HSE06 predicts that CdHg2Zn2Se5 (R3m) (R3m order with 25% unlike pairs) (remark: doubtful: it includes the strain energy of another functional's geometry) has a relative energy vs. the R3m ordering with 0% heteroatomic pairs of -0.835 meV atom⁻¹.

r²SCAN predicts that triclinic In2GaBP4 (P1) has an energy relative to the ordered Pmm2 structure of -13.29 meV atom⁻¹.

MACE-MPA-0 (machine-learned potential) predicts that cubic Lu3AlO (Pm-3m) has an average volume per atom of 20.3 A^3/atom.

LDA predicts that rhombohedral Na4CsH5 (R-3m) (remark: doubtful: it includes the strain energy of another functional's geometry) has an enthalpy of formation of -0.32 eV/atom.

r²SCAN predicts that H4MnAs3NS6 (R3) (+1.5% biaxial strain in the (0001) plane) (remark: doubtful) has a hole effective mass (harmonic mean over directions) of 2.115 m_e.

PBEsol gives FeCo2Ni (P4/mmm) an average volume per atom of 10.6 A^3/atom.

HSE06 gives triclinic ZrTeSe (P1) (P1 configuration, 54% heteroatomic pairs) (remark: doubtful: it includes the strain energy of another functional's geometry) an enthalpy of formation of -1.13 eV/atom.

CHGNet 0.3.0 (machine-learned potential) predicts that SrPd4O8 (R-3m) (remark: without LO-TO splitting) has a highest phonon wavenumber at q = 0 (without LO–TO splitting) of 455 cm^-1.